Crystal & Symmetry & System & Method & Remark & Result & experiment \\
\hline
Ba2Pd4GaSb3 & P-4m2 & neutral Sb vacancy (4-fold site), 30-atom cell, from the pure elements & PET-OMat-S (machine-learned potential) & - & formation energy 1.9 eV & - \\
Zr5Zn & P4/mmm & (110) surface, 6.7 Å film & r²SCAN+rVV10+SOC & - & computed band gap 0.0 eV & - \\
Mg$_{4}$SeO$_{3}$ & Pm-3m & - & HSE06+BSE & - & reflectance at 589 nm 12.62 %; refractive index at 589 nm 2.102 & - \\
(001)-oriented ZnVO$_{3}$ surface & Pnma & film thickness 5.0 Å & hybrid DFT (HSE06) & - & magnetic moment 0.2 μB/atom & - \\
LiO$_{2}$Cl & P4$_{2}$/ncm & 2D slab, 3 ML & MVS & - & ionization potential 5.0 eV & - \\
Pt2Al3 & P-3m1 & Bi substituting for Pt, 1 in 12 & vdW-DF3-opt1 & doubtful: it includes the strain energy of another functional's geometry & substitution energy 5.1 eV & - \\
In$_{4}$TeS$_{3}$ & Pm & neutral Te vacancy defect, 32-atom supercell & DFT (LDA) & - & computed widest gap near the Fermi level 0.982 eV; computed gap between filled and empty levels 0.982 eV & - \\
(010)-oriented Hg$_{3}$STe$_{2}$ surface & Imm2 & film thickness 13.4 Å & DFT (r2SCAN) & - & mean distance to the nearest neighbour 2.646 Å; distance between the film's outermost nuclei 11.68 Å; shortest distance between two atoms 2.507 Å & - \\
(110)-oriented Ta$_{3}$WMn$_{2}$ surface & P4/mmm & film thickness 8.7 Å & DFT-PBEsol & - & surface energy 3.1 J/m2 & - \\
NaBa4CuC2O10 & I-42m & neutral O interstitial, 36-atom cell, from the pure elements & SCAN+rVV10 & doubtful: it includes the strain energy of another functional's geometry & formation energy 0.8 eV & - \\
(111)-oriented L12 TaRh$_{3}$ surface & - & film thickness 17.8 Å & optB88-vdW & - & density of states within about 0.2 eV of the Fermi level 0.743 states/eV per atom & - \\
Cu$_{4}$Zn$_{2}$Si$_{2}$S$_{6}$TeSe & Pm & - & TPSSh & - & computed band gap 1.4 eV & - \\
BiF$_{2}$Cl & - & film with its surfaces parallel to the (001) planes, ~14 Å thick, indexed on the ordered crystal's axes, outermost F replaced by Br & DFT (LDA) & - & electron affinity 4.9 eV & - \\
(11-20)-oriented SrPtZn surface & P6$_{3}$/mmc & film thickness 8.7 Å & AM05 & - & surface energy 1.2 J/m2 & - \\
Pb$_{6}$Sn$_{2}$Se$_{3}$Te$_{5}$ & Amm2 & neutral Te vacancy defect (site 4 of 4), pure-element reservoirs, 32-atom supercell & PET-MAD-S 1.6 (machine-learned potential) & - & formation energy 2.2 eV & - \\
MoAs2 & C2/m & (010) surface, 4.9 Å film & DFT (LDA) & - & computed band gap 0.0 eV & bulk MoAs2 (C2/m): band gap 0 eV (a metal, no gap) \\
(11-20)-oriented CaZnGe surface & P6$_{3}$/mmc & film thickness 8.5 Å & r²SCAN+rVV10 & - & ionization potential 3.7 eV & - \\
(110)-oriented PtAuGa$_{2}$ surface & Pmc2$_{1}$ & film thickness 9.3 Å & hybrid DFT (HSE06) & doubtful: it includes the strain energy of another functional's geometry & surface energy 1.0 J/m2 & - \\
(101)-oriented SrCo$_{2}$N$_{2}$ surface & I4/mcm & film thickness 12.1 Å & MACE-MPA-0 (machine-learned potential) & - & surface energy 0.9 J/m2 & - \\
In3Ga2PSb4 & R3m & Ge substituting for Sb (site 2 of 4), 1 in 16 & DFT (r2SCAN) & - & lattice constant a 4.394 Å; lattice constant c 54.68 Å; mean distance from the doped site to its 4 nearest neighbours 2.529 Å; change in volume per atom -1.446 % & - \\
(311)-oriented α-polonium surface & - & film thickness 8.0 Å & DFT (LDA) & doubtful: it includes the strain energy of another functional's geometry & surface energy 0.4 J/m2 & - \\
(001)-oriented YbPdZn surface & Pnma & film thickness 15.6 Å & PET-OMat-S (machine-learned potential) & - & surface energy 1.2 J/m2 & - \\
Ta$_{6}$NbVC$_{4}$ & P3m1 & Cr substitutional on vanadium, 1 of 4 replaced & DFT-PBEsol & doubtful & net spin moment of the cell 0.914 μB; largest spin moment on one atom 0.543 μB & - \\
CsRb$_{3}$Mg$_{4}$P$_{4}$ & I4mm & - & DFT (r2SCAN) & - & computed band gap 2.1 eV & - \\
ZrPdTe$_{4}$ & P-3m1 & Mo substitutional on Zr, 1 of 4 replaced & DFT (LDA) & - & density of states within about 0.4 eV of the Fermi level 0.510 states/eV per atom; spin polarisation near the Fermi level 1.62 %; net spin moment of the cell 1.798 μB; largest spin moment on one atom 1.218 μB & - \\
Na$_{2}$H$_{6}$PtO$_{6}$ & P-3 & - & r²SCAN+D3(BJ) & - & computed band gap 3.1 eV & - \\
(11-20)-oriented CsScMnBr$_{6}$ surface & P312 & film thickness 6.8 Å & hybrid DFT (HSE06) & - & electron affinity 3.2 eV & - \\
PtNi6Zn2 & C2/m & (100) surface, 11.3 Å film & hybrid DFT (HSE06) & - & computed band gap 0.0 eV & - \\
CuAgCd$_{4}$Ga$_{2}$Se$_{8}$ & Pm & - & DFT (LDA) & doubtful: it includes the strain energy of another functional's geometry & energy of mixing from AgCd2GaSe4 and CuCd2GaSe4 in the Pmn21 structure 2.521 meV/atom & - \\
TiSe2 & Fd-3m & (001) surface, 12.6 Å film & HISS & doubtful: it includes the strain energy of another functional's geometry & surface energy 0.3 J/m2 & - \\
(100)-oriented strontium zinc oxide surface & Pnma & film thickness 5.8 Å & hybrid DFT (HSE06) & doubtful: the cells may differ in a second way, such as a distortion that only some of them made, so their differences needn't come from the stated change & surface energy 1.0 J/m2 & - \\
(110)-oriented FeRh$_{5}$Ga$_{4}$ surface & P4/mmm & film thickness 8.4 Å & DFT-PBEsol & - & work function 4.9 eV & - \\